Simulation summary

O1-NiO2 [P-3m1] | r²SCAN+rVV10 | length of lattice vector a: 2.779 Å | lattice parameter c: 4.300 Å | density ρ: 5.236 g cm⁻³ | mean nearest-neighbour distance: 1.861 Å | mean Ni–neighbor distance (6 nearest neighbors): 1.861 Å
UAu₂Al [Pnma, no. 62], La_U, 1-in-8 replacement | PBEsol (remark: not the ground state) | length of lattice vector a: 8.485 Å | unit-cell parameter b: 6.801 Å | lattice parameter c: 5.473 Å | doped-site bond distance d_avg, averaged over the 13 nearest neighbours: 3.238 Å | relative change in mean atomic volume: 1.025 %
Ca₂PdZn₄Si₃ [P4̄m2, no. 115] | r2SCAN | length of lattice vector a: 4.074 Å | lattice parameter c: 10.68 Å
Mo₂Ir₃Co₃ [P6̄m2, no. 187], Mn_Mo (site 1 of 2), 1-in-6 replacement | r2SCAN | length of lattice vector a: 5.353 Å | lattice parameter c: 4.246 Å | doped-site bond distance d_avg, averaged over the 12 nearest neighbours: 2.659 Å | relative change in mean atomic volume: -0.589 %
Mn₂Fe₂Co₃Ni₉ [Pmm2, no. 25], Au_Ni (site 7 of 9), 11.1% Au-doped | r2SCAN | length of lattice vector a: 3.616 Å | unit-cell parameter b: 3.586 Å | lattice parameter c: 14.31 Å | doped-site bond distance d_avg, averaged over the 12 nearest neighbours: 2.612 Å | relative change in mean atomic volume: 4.697 %
TaMoReS6 [Cm] | HSE06+D3 | length of lattice vector a: 12.72 Å | unit-cell parameter b: 3.162 Å | lattice parameter c: 9.614 Å | density ρ: 6.670 g cm⁻³ | mean nearest-neighbour distance: 2.382 Å | conventional unit-cell parameter β: 122.4 °
Sr4SnO6 [R-3c] | r2SCAN | length of lattice vector a: 9.895 Å | lattice parameter c: 12.04 Å
KMgTlSiTe₄ [I222, no. 23] | HSE06 | length of lattice vector a: 7.095 Å | unit-cell parameter b: 8.558 Å | lattice parameter c: 8.635 Å
Ba2IrGaN [P4/mmm] | r2SCAN | length of lattice vector a: 5.870 Å | lattice parameter c: 3.748 Å
Y₂Co₂Ga [C2/m, no. 12], Ge_Ga, 1-in-6 replacement | PBEsol | length of lattice vector a: 3.700 Å | unit-cell parameter b: 12.86 Å | lattice parameter c: 3.838 Å | doped-site bond distance d_avg, averaged over the 2 nearest neighbours: 2.564 Å | relative change in mean atomic volume: -0.198 %
Ni3Cu [C2/m], Pd substituting for Ni (next to 4 Cu and 8 Ni), 1 in 27 | PBEsol | length of lattice vector a: 8.207 Å | unit-cell parameter b: 2.472 Å | lattice parameter c: 4.291 Å | doped-site bond distance d_avg, averaged over the 12 nearest neighbours: 2.516 Å | relative change in mean atomic volume: 1.285 %
SrPtZn [P63/mmc], In substituting for Zn, 1 in 8 | r2SCAN | length of lattice vector a: 4.389 Å | lattice parameter c: 8.661 Å | doped-site bond distance d_avg, averaged over the 3 nearest neighbours: 2.640 Å | relative change in mean atomic volume: 2.010 %
4Hb-TaS₂, I_S (site 1 of 2), 1-in-24 replacement | r²SCAN+D3(BJ) | length of lattice vector a: 3.356 Å | lattice parameter c: 24.15 Å | doped-site bond distance d_avg, averaged over the 3 nearest neighbours: 2.920 Å | relative change in mean atomic volume: 2.601 %
Ca4Al6O13 [I-43m], Ni substituting for Al, 1 in 12 | HSE06 | length of lattice vector a: 8.813 Å | doped-site bond distance d_avg, averaged over the 4 nearest neighbours: 1.830 Å | relative change in mean atomic volume: 0.492 %
V₃Ni₅ [Pbam, no. 55], Nb_V (next to 8 Ni and 4 V), 1-in-12 replacement | r2SCAN | length of lattice vector a: 5.146 Å | unit-cell parameter b: 10.27 Å | lattice parameter c: 3.461 Å | doped-site bond distance d_avg, averaged over the 12 nearest neighbours: 2.599 Å | relative change in mean atomic volume: 1.495 %
Cs₂NbClI₅ [I4mm, no. 107] | r2SCAN | length of lattice vector a: 8.271 Å | lattice parameter c: 11.26 Å
Zr₄TiC₅ [I4/mmm, no. 139] | r2SCAN | length of lattice vector a: 3.293 Å | lattice parameter c: 23.16 Å | density ρ: 6.254 g cm⁻³ | mean nearest-neighbour distance: 2.266 Å | minimum distance between any two atoms: 2.212 Å
Pb₆SnS₇ [R3̄, no. 148], Bi_S (next to 6 Pb), 1-in-28 replacement | r2SCAN | length of lattice vector a: 11.18 Å | lattice parameter c: 10.36 Å | doped-site bond distance d_avg, averaged over the 6 nearest neighbours: 3.098 Å | relative change in mean atomic volume: 1.120 %
LaCuS₂ [R3̄m, no. 166] | PBEsol | length of lattice vector a: 4.385 Å | lattice parameter c: 20.68 Å | density ρ: 3.855 g cm⁻³ | mean nearest-neighbour distance: 2.292 Å | nearest-neighbor distance averaged over S atoms: 2.100 Å; vs observed: LaCuS2 (monoclinic, P21/c): density = 5.3 g/cm³ (single crystal, X-ray density)
Zr₅Sb₃S [P6₃/mcm, no. 193], Pb_Sb, 1-in-12 replacement | r2SCAN | length of lattice vector a: 8.483 Å | lattice parameter c: 6.082 Å | doped-site bond distance d_avg, averaged over the 13 nearest neighbours: 3.239 Å | relative change in mean atomic volume: 0.306 %
CuCoCl₃I [P1, no. 1] | PBEsol (remark: doubtful) | length of lattice vector a: 5.578 Å | unit-cell parameter b: 5.795 Å
Sr₂ZnO₃ [C2/c, no. 15] | HSE06 | length of lattice vector a: 5.677 Å | unit-cell parameter b: 10.86 Å | lattice parameter c: 11.86 Å | density ρ: 5.256 g cm⁻³ | mean nearest-neighbour distance: 2.124 Å | conventional unit-cell parameter β: 93.74 °
Ti₃SiCN [P3̄m1, no. 164] | r2SCAN | length of lattice vector a: 3.019 Å | lattice parameter c: 17.70 Å
Y₂Pt₂In₃ [C2/m, no. 12] | r2SCAN | length of lattice vector a: 10.42 Å | unit-cell parameter b: 4.363 Å | lattice parameter c: 7.381 Å
S₄O₁₅I₂ [P1, no. 1], Se_I (site 1 of 2), 16.7% Se-doped | r²SCAN+D3(BJ) | length of lattice vector a: 5.359 Å | unit-cell parameter b: 6.684 Å | lattice parameter c: 8.987 Å | doped-site bond distance d_avg, averaged over the 4 nearest neighbours: 2.117 Å | relative change in mean atomic volume: -0.840 %
Y₂TaPt₄Ge₃ [C222, no. 21] | PBEsol | length of lattice vector a: 5.784 Å | unit-cell parameter b: 5.850 Å | lattice parameter c: 10.86 Å
Co2PtNi2 [I4/mmm] | r2SCAN | length of lattice vector a: 2.599 Å | lattice parameter c: 17.35 Å | density ρ: 12.19 g cm⁻³ | mean nearest-neighbour distance: 2.485 Å | minimum distance between any two atoms: 2.453 Å
SnPtS3Te [Cm], As substituting for Te (site 1 of 2), 1 in 4 | r²SCAN+D3(BJ) | length of lattice vector a: 25.06 Å | unit-cell parameter b: 3.607 Å | lattice parameter c: 6.406 Å | doped-site bond distance d_avg, averaged over the 3 nearest neighbours: 2.518 Å | relative change in mean atomic volume: -1.646 %
Ti₂RuZn [P4/mmm, no. 123], Ga_Zn, 1-in-8 replacement | r2SCAN | length of lattice vector a: 3.087 Å | lattice parameter c: 6.231 Å | doped-site bond distance d_avg, averaged over the 8 nearest neighbours: 2.720 Å | relative change in mean atomic volume: 0.120 %
Cu2HgSnTe4 [I-42m], Be substituting for Cu, 1 in 8 | r2SCAN | length of lattice vector a: 6.257 Å | lattice parameter c: 12.40 Å | doped-site bond distance d_avg, averaged over the 4 nearest neighbours: 2.509 Å | relative change in mean atomic volume: 0.154 %
La₂Zr₂O₇ [Fd3̄m, no. 227] | r2SCAN | length of lattice vector a: 10.81 Å; vs observed: a = 10.786 Å (pyrochlore, single crystal, X-ray diffraction)
BaNi₂Sn₂O₇ [I4/mmm, no. 139] | r2SCAN (remark: not the ground state) | length of lattice vector a: 4.150 Å | lattice parameter c: 16.99 Å